{"compound": "intermetallic NiRuRh", "space_group": "Imm2", "method": "r²SCAN", "interband part of Im ε(ω) at a photon energy of 0.5 eV": 197, "interband part of Im ε(ω) at a photon energy of 0.75 eV": 136, "interband part of Im ε(ω) at a photon energy of 1 eV": 107, "interband part of Im ε(ω) at a photon energy of 1.25 eV": 91, "interband part of Im ε(ω) at a photon energy of 1.5 eV": 72, "interband part of Im ε(ω) at a photon energy of 2 eV": 38}
{"compound": "barium yttrium aluminum telluride (BaYAlTe₄)", "space_group": "P2₁/m", "method": "r2SCAN+rVV10", "average Bader volume of Ba [Å^3]": 29.2, "average Bader volume of Y [Å^3]": 17.5, "average Bader volume of Al [Å^3]": 7.3, "average Bader volume of Te [Å^3]": 46.4}
{"compound": "Ca₂La₄Sb₃O₂", "space_group": "I4/mmm", "system": "121Sb Mössbauer spectrum", "method": "r2SCAN+rVV10", "average isomer shift relative to InSb [mm/s]": 1.51}
{"compound": "C₂₈H₁₆Cu₂FeN₁₂", "space_group": "P1̄", "method": "r2SCAN + SOC", "valence-band spin-splitting energy [meV]": 0.00, "valence-band spin-splitting constant [eV Å]": 0.00, "spin-orbit-induced spin splitting in the conduction band [meV]": 0.00, "spin-splitting coefficient α for conduction electrons [eV Å]": 0.00}
{"compound": "Tl₃MoO₃F₃", "space_group": "R3", "method": "HSE06", "theoretical band gap [eV]": 4.1}
{"compound": "SrAl₂Se₂S₂", "space_group": "Cccm", "method": "r2SCAN+rVV10", "average net Bader charge per Sr atom [e]": 1.58, "average net Bader charge per Al atom [e]": 2.29, "average net Bader charge per Se atom [e]": -1.51, "average net Bader charge per S atom [e]": -1.58}
{"compound": "Ba2NdInS5", "space_group": "Cmc21", "method": "r2SCAN+rVV10", "average Bader volume of Ba [Å^3]": 26.2, "average Bader volume of Nd [Å^3]": 19.1, "average Bader volume of In [Å^3]": 18.1, "average Bader volume of S [Å^3]": 31.0}
{"compound": "barium hafnium titanium sulfide (Ba₂HfTiS₆)", "space_group": "R3̄m", "method": "r²SCAN", "formation energy per atom [eV/atom]": -2.0}
{"compound": "niobium gallium germanide (Nb₂Ga₃Ge)", "space_group": "C2/m", "method": "r²SCAN", "ε_1 at 633 nm": 6.9, "imaginary permittivity ε″ at 633 nm": 25}
{"compound": "intermetallic Ni₃Zn₂", "space_group": "R3̄m", "method": "r²SCAN", "volume per atom [Å³ per atom]": 11}
{"compound": "niobium silicide (Nb₁₀Si₇)", "space_group": "P3̄1m", "method": "r²SCAN", "ρ × λ (worst axis) [×10⁻¹⁶ Ω m²]": 23.2}
{"compound": "intermetallic Zr₅Co₂Ir", "space_group": "I4/mcm", "method": "r²SCAN", "Fermi-level density of states g(E_F) in the presence of SOC [per eV per atom]": 0.88, "spin-orbit-corrected cohesive energy E_coh [eV/atom]": 5.83}